hybrid DFT (HSE06) predicts that HfZr2SiC4 [P3m1, trigonal] (at 5 GPa) has an electron effective mass of 0.52 m_e.
WC predicts that ordered Hf0.75Ti0.25O2 [R-3m, rhombohedral] (at 16 GPa) has an electron effective mass of 1.98 m_e.